DFT results

formula, symmetry, system, theory, result
Ba4AsTe2Br, R-3m, neutral Br vacancy, r2SCAN+rVV10, vacancy-induced change in total magnetic moment 1 μ_B
O15 Ti8, "C2/m, No. 12", start: r²SCAN, G₀W₀@r2SCAN, G0W0 quasiparticle weight at the Fermi level (r2SCAN starting point) 0.57; G0W0/r2SCAN relative band narrowing at E_F -12 %; G0W0 occupied bandwidth (r2SCAN starting point) 0.33 eV
Ca1 Mg1 Te2, "I-42d, No. 122", -, HSE06+D3, atomic volume 31.6 A^3/atom
Ca1 O7 Te2, "P3_121, No. 152", -, HSE, calculated smallest valence-to-conduction band separation at the same k-point 1.92 eV
(10-14) LiNbO3-type NiTiO3 surface, -, -, r2SCAN+U, γ_surf 1.53 J/m²
Co2CuTe, P4mm, -, r²SCAN, G 23 GPa; E-modulus 55 GPa
K2ZnO2, Ibam, -, HSE, atomic volume 16.9 A^3/atom
Al1 O6 Sc1 Y2, "P2_1/c, No. 14", -, HSE, calculated band gap 6.33 eV
Zn3 Zr2, "I4/mmm, No. 139", -, r²SCAN, G 40 GPa; E-modulus 106 GPa
Ca1 Ga1 Ge1 N3, "Cc, No. 9", -, r²SCAN, ΔE_f -0.75 eV/atom
(111) Ga1 Si3 Zr2 surface, "Pmma, No. 51", -, r²SCAN, γ_surf 1.42 J/m²
double perovskite Sr2ScNbO6, "P2_1/c, No. 14", -, r²SCAN, ΔE_f -3.42 eV/atom
Be4 N4 Ti1, "P2/c, No. 13", -, r²SCAN, atomic volume 7.9 A^3/atom
Bi1 K1 Pb2 S2 Se2, "R-3m, No. 166", -, r2SCAN+rVV10, G 24 GPa; E-modulus 60 GPa
Co3 Si1 Ti2, "P6_3/mmc, No. 194", -, r²SCAN, charge-current spin polarization P_j (majority spin positive) -3 %; minimum directional plasma frequency 2.77 eV; largest principal value of the plasma frequency tensor 3.92 eV; ρλ 11.5 10⁻¹⁶ Ω m²; minimum ρλ over the transport axes 7.8 10⁻¹⁶ Ω m²; (ρλ)_max (worst axis) 15.2 10⁻¹⁶ Ω m²
(110) Al1 Li2 Pd1 surface, "F-43m, No. 216", -, r²SCAN, γ_surf 1.03 J/m²
Ni5 Pd4, "I4/mmm, No. 139", -, r²SCAN, volumetric mass density 10.49 g/cc; energy relative to competing phases 31 meV atom⁻¹; cohesive energy 4.39 eV/atom; DOS at the Fermi level 1.12 per eV per atom
Ga1 S4 Se4 Zr4, "F-43m, No. 216", -, r²SCAN, net magnetic moment μ 0.00 μ_B/atom
Na2ZnNiO4, P2/c, -, r²SCAN, net magnetic moment μ 0.00 μ_B/atom
(112) Mo2 Si6 V1 surface, "Immm, No. 71", -, r²SCAN, E_vac − E_F 4.31 eV
Al3 Fe1 O24 Pb4 Sr4 V4, "P-43m, No. 215", -, r²SCAN, G 93 GPa; E-modulus 238 GPa
Ba7 Ca8 O16 Zn1, "P2_1, No. 4", -, r2SCAN0, ΔE_f -2.82 eV/atom
(0001) Au2 C2 Ta2 W1 surface, "R3m, No. 160", -, r²SCAN, H2O adsorption energy ΔE_ads in the molecular state from r2SCAN -0.31 eV
Ge1 Hg2 Te4, "I-4, No. 82", Ag interstitial, r2SCAN+rVV10, relaxation volume Ω_rel of an interstitial silver atom 36.7 Å3; change in total magnetic moment of the cell on adding one Ag atom 0.00 μ_B
H3 N4 O12 Rb1, "R3, No. 146", -, r2SCAN+rVV10, calculated band gap 3.87 eV
F4 Na2 Zn1, "Fd-3m, No. 227", -, HSE, calculated smallest valence-to-conduction band separation at the same k-point 7.23 eV
C40 TaSi2, P6222, -, r²SCAN, net magnetic moment μ 0.00 μ_B/atom
Cd1 Pb1 S2, "Fd-3m, No. 227", -, r2SCAN+rVV10, hydrogenic donor binding energy 1.3 meV; effective Bohr radius of a hydrogenic donor 94.3 Å; effective static dielectric constant seen by a point charge 57.0
Be2 C4 Si3, "P-42m, No. 111", -, HSE, net magnetic moment μ 0.00 μ_B/atom
Cs2 Hf1 S4, "Pbca, No. 61", -, r2SCAN+rVV10, volumetric mass density 4.56 g/cc; energy relative to competing phases -10 meV atom⁻¹; cohesive energy 4.49 eV/atom
Ca2 Hf1 O6 Si1, "P2_1/c, No. 14", -, r²SCAN, atomic volume 10.9 A^3/atom
Ag1 In1 Te3 Zn1, "Cm, No. 8", -, r2SCAN+rVV10, volumetric mass density 5.87 g/cc; energy relative to competing phases 14 meV atom⁻¹; cohesive energy 2.86 eV/atom